First-principles data

- SnGeO4 in I41md, (110) surface, 9.4 Å film: hybrid DFT (HSE06) ionization energy 9.32 eV
- gamma-InSe in R3m, 2D slab, 3 layers: PBE0@PBE ionization energy 6.11 eV
- ordered Ba₀.₅Sr₀.₅O in P4/mmm, (110) surface, 8.2 Å film: HSE06@PBE ionization energy 4.25 eV
- In2AlAs2Sb in Imm2, (100) surface, 6.5 Å film: DFT-PBE ionization energy 4.87 eV
- PbSe₂Zn in R3m, 2D slab, 1 layer: HSE03 (remark: doubtful) ionization energy 6.40 eV
- Mo3Se5S, sheet: DFT-PBE (remark: doubtful) ionization energy 5.51 eV
- tetradymite (Bi2Te2S) in R-3m, sheet, 1 layer: DFT (LDA) ionization energy 5.53 eV
- Pb4SnSeTe4 in R3m, (11-20) surface, 9.1 Å film: DFT-PBEsol ionization energy 4.67 eV
- ordered Mg₀.₂₅Zn₀.₇₅O in Cm, (010) surface, 8.1 Å film: DFT-PBEsol ionization energy 5.90 eV
- GeN₄Si₂ in P2₁/m, (010) surface, 7.4 Å film: DFT-PBEsol ionization energy 5.87 eV
- As₂Ru₂Sr in I4/mmm, (100) surface, 4.2 Å film: DFT (r2SCAN) ionization energy 4.52 eV
- CdHgTe2 in R3m, (11-20) surface, 4.7 Å film: DFT-PBEsol ionization energy 5.18 eV
- Lu₂N₄O₃Si₃ in P-42₁m, (100) surface, 3.8 Å film: DFT-PBEsol ionization energy 5.31 eV
- Bi2Se3, sheet: DFT-PBE ionization energy 5.97 eV
- ordered Mg₀.₅Zn₀.₅O in C2/m, (010) surface, 4.5 Å film: DFT (r2SCAN) ionization energy 4.54 eV
- WSeS in P-3m1, sheet, 2 layers: optB88-vdW ionization energy 5.75 eV
- Bi₂InSbTe₆, neutral Te vacancy defect (site 5 of 6) in a sheet, 20-atom cell: LAK (remark: doubtful) ionization energy 4.64 eV
- Cd₂MgSe₃ in P6₃mc, (10-10) surface, 11.3 Å film: DFT-PBE ionization energy 5.81 eV
- BN in P-6m2, 2D slab, 4 layers: DFT (LDA) (remark: doubtful) ionization energy 6.14 eV
- Ge₃Si₂Sn in Imm2, (010) surface, 6.0 Å film, hydrogen-capped: HSE06@PBE ionization energy 4.55 eV
- In2GaAs3 in I-4m2, (100) surface, 4.2 Å film: DFT (LDA) ionization energy 5.21 eV
- GaIn₂N₃ in I-4m2, (100) surface, 3.4 Å film: DFT-PBE ionization energy 5.22 eV
- Cl₄MnZn in C2/m, 2D slab, 2 layers: r²SCAN+rVV10 ionization energy 6.93 eV
- CaCd₂P₂ in P-3m1, (11-20) surface, 4.3 Å film: PBE0@PBE ionization energy 5.39 eV
- α-Sn, (110) surface, 7.0 Å film, hydrogen-capped: PBEsol+D3(BJ) ionization energy 4.56 eV
- ordered In₀.₈Al₀.₂As in I-4m2, (100) surface, 6.4 Å film: DFT-PBEsol ionization energy 4.95 eV
- BrO₂PbSb in I4mm, (100) surface, 3.9 Å film: DFT-PBE ionization energy 5.66 eV
- cinnabar-type HgTe, (10-10) surface, 17.8 Å film: HSE06@PBE ionization energy 5.40 eV; vs measured: HgTe (F-43m): ionisation energy 5.5 eV (photoelectric threshold)
- AsGa₂N in P3m1, (11-20) surface, 7.1 Å film: DFT-PBEsol ionization energy 4.98 eV
- ordered GaTe₀.₅Se₀.₅ in P3m1, 2D slab, 3 layers: PBE+D3+SOC (remark: doubtful) ionization energy 5.09 eV
- Ba₂LaNbO₆ in C2/m, (010) surface, 9.1 Å film: DFT-PBEsol ionization energy 5.04 eV
- rhombohedral I₃Sb, 2D slab, 2 layers: r²SCAN+D3(BJ) ionization energy 6.24 eV